With r2SCAN meta-GGA, we obtain for O2 S1 Si1 Sr1 in P4/mmm a cell volume per atom of 13 Å^3/atom.

With DFT-LDA, we obtain for Rh1 Ta1 Zn2 in Cmm2 a DOS within ~0.4 eV of E$_{F}$ of 0.462 states/eV per atom.

Calculations on the (1 1 0) facet of F6 Fr2 Lu1 Rb1 in Fm$\bar{3}$m (film 10.2 angstroms in thickness) with HSE06 hybrid DFT yield a valence band maximum below the vacuum level of 8.5 eV.

With r2SCAN meta-GGA, we obtain for the (1 1 0) facet of Ba2 Hf3 O8 in C2/m (film 17.1 angstroms in thickness) a conduction band minimum below the vacuum level of 1.0 eV.

Calculations on a (110)-oriented slab of Fe2 Ge1 Mn1 (thickness ≈ 8 Å, Ru substituted for the outermost Fe) with r2SCAN meta-GGA (remark: doubtful) yield a work function φ of 4.7 eV.

Calculations on the (100) surface of Ag3Sn in Imm2 (4.7 Å film) with DFT-LDA yield a DOS within ~0.2 eV of E$_{F}$ of 0.238 states/eV per atom.

With r2SCAN meta-GGA, we obtain for the (11-20) surface of CoPdGe2Si2 in R3m (4.0 Å film) a work function φ of 4.6 eV.

With r2SCAN+D3(BJ), we obtain for ordered CdS$_{0.25}$Se$_{0.75}$ in Pmn2$_{1}$ a calculated widest band gap in the vicinity of the Fermi level of 1.221 eV and a calculated energy of the lowest unoccupied state relative to the highest occupied state of 1.221 eV.